| crystal | symmetry | case | theory | remark | result |
|---|---|---|---|---|---|
| bare W(110) | - | reaction MoCl5 → MoCl4* + Cl* at a full inhibitor layer of acetic acid (bound by AcOH → C2H3O2* + ½ H2; 7.4 per nm²), 1.48 nm² cell, gas at 10 Pa | transition-state theory on r2SCAN+rVV10 | not checked against measurements; each molecule is taken to wait as the bound ion; from a constrained structure, not a true saddle; the adsorbed precursor is ionized, so this holds only at about one per cell; the inhibitors move aside, over an unknown barrier; with estimated vibrations | log10 A (s⁻¹), reaction from the adsorbed state, 400 °C 11.4; log10 of the forward rate constant from the adsorbed state (s⁻¹) at 400 °C -17.4 |
| NbSn$_2$ | Fddd | r²SCAN geometry, a < b < c setting | r2SCAN + SOC + Boltzmann transport with a constant relaxation time | the same calculation in r2SCAN missed its lab check on Hall coefficients for a constant mean free path; a component's sign depends on the scattering that is assumed | ordinary Hall coefficient R$_0$ at 295 K in a weak field parallel to a (negative for electron-like carriers) -7.00 ×10⁻¹⁰ m³/C; normal Hall coefficient at 295 K (low field along b, negative for n-type conduction) -4.53 ×10⁻¹⁰ m³/C; normal Hall coefficient at 295 K in a weak magnetic field parallel to c (negative for n-type conduction) -2.86 ×10⁻¹⁰ m³/C; directional mean of the ordinary Hall coefficient for ω$_{cτ}$ ≪ 1 at 295 K (R$_H$ < 0 for electrons) -4.80 ×10⁻¹⁰ m³/C |
| Al(N(CH$_3$)$_2$)3 adsorbed on the Al-terminated Al$_3$Ti(110) surface | - | - | rev-vdW-DF2 | this method missed its lab check on binding energies | ΔG of adsorption at 200 °C and a pressure of 10 Pa, harmonic adsorbate model -1.11 eV; ΔG of adsorption at 300 °C and a pressure of 10 Pa, harmonic adsorbate model -0.79 eV; ΔG of adsorption at 400 °C and a pressure of 10 Pa, harmonic adsorbate model -0.47 eV |
| Si(111), with one H on each top Si atom | - | recoil ejection of SiH from the surface, kick 25° from the outward normal at a random open azimuth to the group SiH as a whole, which has 3 Si-Si bonds to the surface and whose Si lies 1.50 Å below the highest atom, 1.15 nm² cell at 0 K, one trajectory after a recoil of 10.03 eV | r2SCAN molecular dynamics | - | SiH center-of-mass kinetic energy along the surface normal at 93.36 fs 0.68 eV; SiH center-of-mass kinetic energy along the surface normal at 119.26 fs 0.45 eV; SiH center-of-mass kinetic energy along the surface normal at 149.94 fs 0.31 eV |
| clean TiN(100) slab | - | C atom (in C4H12NSi; bonded to 3 H and N; one of 2 alike) of the adsorbed product of the step SiMe2(NMe2)2 → SiMe2(NMe2)* + NMe2*, 0.86 nm⁻² coverage | RPBE ΔSCF on r2SCAN+rVV10 geometries | not checked against measurements; the product may have lower forms; the hole is probably overscreened in this small cell | C 1s core-level shift relative to C bonded to 3 H and N in gas-phase SiMe2(NMe2)2 after adding the work function of the adsorbate-free surface -1.92 eV |
| the reaction H2* → 2 H* on Ru(10-15) | - | - | rev-vdW-DF2 | it probably has a faster way to split | hydrogen–hydrogen distance in the transition structure (bond being broken) 1.23 angstrom; magnitude of the imaginary frequency at the transition state in the rigid-slab approximation 717 cm^-1; net Bader charge of the adsorbate at the transition state -0.16 e; ZPE correction to the forward barrier -0.06 eV |
| bare (100) facet of MgO | - | reaction Mg* + SnCl4(g) → [1 Sn in Mg's place, with 2 Cl adsorbed]* + MgCl2(g) at a top Mg atom (originally bonded to 5 O), 1.41 nm² supercell | rev-vdW-DF2//r2SCAN+rVV10 | not checked against measurements | reaction energy ΔE of the surface conversion 0.32 eV |
| gaseous BMe2(OSiH3)⁺ | - | doublet, cation of: dimethyl(siloxy)borane | ωB97X-D3(BJ) | - | Hirshfeld charge on B 0.35 e; least positive q$_{Hirshfeld}$ on one Me ligand 0.21 e; max. Hirshfeld charge on one Me ligand 0.25 e; Hirshfeld charge on the siloxo ligand 0.19 e; net Hirshfeld spin population at the B site 0.14; minimum Hirshfeld spin population on a single methyl ligand 0.29 |
| SiH(NMe2)3 adsorbed on bare β-Ga2O3(010) | - | not dissociated, surface concentration 0.73E14 cm-2 | RPBE-D3//r2SCAN+rVV10 | not checked against measurements; the surface is metastable, as it has a lower form; at best metastable, as a reacted form is lower in r2SCAN+rVV10 | E$_{ad}$ (negative values indicate attraction to the surface) -2.54 eV |
| (0001)-oriented α-Al$_2$O$_3$ with its surface hydroxylated to 15.3 bridging OH per nm² | - | C atom (in C2F3O2; bonded to 2 O and C) of the adsorbed product of the step OH* + CF3COOH → O2CCF3* + H2O, 0.73 nm⁻² coverage | HSE06 ΔSCF on r2SCAN+rVV10 geometries | not checked against measurements; the product may have lower forms; less sure, as electrons probably drifted into a level that the hole pulls down | C 1s binding energy shift relative to C bonded to 2 O and C in gas-phase CF$_3$COOH -2.97 eV |
| the gas-phase dissociation YCl2 → YCl + Cl | - | - | r2SCAN-D4//ωB97X-D3(BJ) | not checked against measurements | dissociation energy at 0 K 5.38 eV |
| unsupported GaN(110) film (NaCl structure, Fm-3m, 5 cation layers) | - | pristine surface | HSE06 on r2SCAN+rVV10 geometries | not checked against measurements; unsure, as the film's gap is nearly or fully closed in r2SCAN+rVV10; it may have no barrier to the lower form; only metastable | surface energy γ (mean of both faces) 2.21 J m⁻²; energy referenced to the bulk hexagonal wurtzite (P63mc) crystal 1661.2 meV per cation |